Calculations on a (101)-oriented CaBa4F10 surface in I4/m, No. 87 (film 10.2 angstroms in thickness) with r2SCAN+SOC (remark: doubtful: it includes the strain energy of another functional's geometry) yield a surface energy of 0.59 J/m².

Calculations on a (001)-oriented La2Sr2O5 surface in Cmce, No. 64 (film 10.2 angstroms in thickness) with MACE-MPA-0 (machine-learned potential) yield a surface energy of 1.18 J/m².

With MACE-MPA-0 (machine-learned potential), we obtain for a (010)-oriented Al5Cu2NiIr2 surface in Amm2, No. 38 (film 8.3 angstroms in thickness) a surface energy of 1.37 J/m².

Calculations on a (100)-oriented RhInO3 perovskite surface (film 8.1 angstroms in thickness) with DFT (PBEsol) yield a surface energy of 1.60 J/m².

Calculations on a (10-11)-oriented Ni6HfSi6 surface in P6/mmm, No. 191 (film 3.7 angstroms in thickness) with DFT (PBEsol) yield a surface energy of 1.99 J/m².

Calculations on a (010)-oriented GaPdMg surface in Pnma, No. 62 (film 4.2 angstroms in thickness) with r2SCAN+SOC (remark: doubtful: it includes the strain energy of another functional's geometry) yield a surface energy of 1.17 J/m².

Calculations on the (110) surface of Mg4In2N in I41/amd (6.2 Å film) with hybrid DFT (HSE06) (remark: doubtful: it includes the strain energy of another functional's geometry) yield a surface energy of 0.99 J/m².

With vdW-DF-cx, we obtain for the (100) surface of Au4Cu in I4/m (6.4 Å film) (remark: doubtful: it includes the strain energy of another functional's geometry) a surface energy of 1.79 J/m². Experiment gives Cu0.2Au0.8 (alloy) a mean surface energy of 1.14 J/m² (1123 K).

With hybrid DFT (HSE06), we obtain for the (001) surface of IrInO4 in P2/c (7.9 Å film) (remark: doubtful: it includes the strain energy of another functional's geometry) a surface energy of 1.17 J/m².

Calculations on a (10-10)-oriented Al2Mo3Ti3 surface in R32, No. 155 (film 8.1 angstroms in thickness) with r2SCAN+SOC (remark: doubtful: it includes the strain energy of another functional's geometry) yield a surface energy of 2.32 J/m².

With DFT (PBEsol), we obtain for a (100)-oriented Ni8Ti surface in I4/mmm, No. 139 (film 11.1 angstroms in thickness) a surface energy of 2.88 J/m².

Calculations on a (110)-oriented Hf6N5 surface in C2/m, No. 12 (film 13.7 angstroms in thickness) with hybrid DFT (HSE06) (remark: doubtful: it includes the strain energy of another functional's geometry) yield a surface energy of 2.36 J/m².

Calculations on a (001)-oriented Ba2PN3 surface in P-1, No. 2 (film 18.8 angstroms in thickness) with DFT-LDA (remark: doubtful: it includes the strain energy of another functional's geometry) yield a surface energy of 1.09 J/m².

Calculations on a (001)-oriented AlGaCl4 surface in P21/c, No. 14 (film 14.1 angstroms in thickness) with DFT (r2SCAN) yield a surface energy of 0.05 J/m².

Calculations on a (110)-oriented ZnCd2SSe2 surface in Cmc21, No. 36 (film 18.6 angstroms in thickness) with HISS (remark: doubtful: it includes the strain energy of another functional's geometry) yield a surface energy of 0.80 J/m².

With HISS, we obtain for a (110)-oriented FeCrNbTa surface in P4mm, No. 99 (film 6.5 angstroms in thickness) (remark: doubtful: it includes the strain energy of another functional's geometry) a surface energy of 2.09 J/m².